{"formula": "isolated slab with 6 metal-atom layers built from bulk P42/nmc ZrO2 in the (110) orientation", "case": "indexed on a 3.6 × 3.6 × 5.2 Å cell, with 1 H2O taken up on each face per 26 Å² cell", "xc": "r2SCAN+rVV10", "remark": "not checked against measurements; the bare film is only metastable; it may have no barrier to the lower form; sensitive to the arrangement of H; only metastable", "ΔIP vs. bare film (bulk VBM reference, mean of both surfaces) [eV]": -0.94}
{"formula": "Pca2_1 HfO2 (011) slab in vacuum (8 cation layers)", "case": "polar axis c, with 3 × (O added as a peroxide) on each face per 37 Å² cell", "xc": "one-shot HSE06 on r2SCAN+rVV10 orbitals and geometries", "remark": "not checked against measurements; the bare film is only metastable", "ΔIP vs. bare film (bulk VBM reference, mean of both surfaces) [eV]": 2.11}
{"formula": "unsupported slab model of β-Ga2O3(100) built from 6 cation layers of the C2/m crystal", "case": "indexed on a 12.2 × 3.0 × 5.8 Å cell, 2×1 cell, with 5 H2O taken up on each face per 35 Å² cell", "xc": "one-shot HSE06 on r2SCAN+rVV10 orbitals and geometries", "remark": "not checked against measurements; some molecules are loosely bound and turn easily; sensitive to the arrangement of H", "ΔIP vs. bare film (bulk VBM reference, mean of both surfaces) [eV]": -1.61}